Computed values

MgCdSeS (I4$_1$md, No. 109) / mBJ / harmonic average of the effective mass of holes over crystal directions: 0.524 m_e
TaNb$_2$Ru intermetallic (F$\bar{4}$3m, No. 216) / PET-OMat-S (machine-learned potential) / compression modulus: 211 GPa
MgHg$_4$Se$_2$Te$_3$ (I$\bar{4}$m2, No. 119) / SevenNet-0 (machine-learned potential) / formation energy from the elements: -0.4 eV/atom
potassium gallium telluride (KGaTe$_2$) (I$\bar{4}$2d, No. 122) / HLE17 / computed band-gap energy: 1.7 eV
Ti$_2$VAu intermetallic (P4$_2$/mmc, No. 131) / r2SCAN / lowest zone-centre optic mode frequency (negative when imaginary): 98.05 cm^-1
MgHg$_4$STe$_4$ (Imm2, No. 44), ε_[001] = -1%, uniaxial / HISS / computed smallest valence-to-conduction band gap at the same k-point: 0.656 eV / energy difference ΔE with respect to the unstrained lattice: 0.270 meV per atom / applied uniaxial stress (σ > 0 for tension): -0.266 GPa
Mg2Cd3Te5 (I-4m2), +0.8% uniaxial strain along [100] / PBEsol (remark: doubtful) / static dielectric constant: 10
yttrium zinc copper silicide (YZnCuSi$_2$) (I$\bar{4}$m2, No. 119) / MS2 / formation energy from the elements: -0.4 eV/atom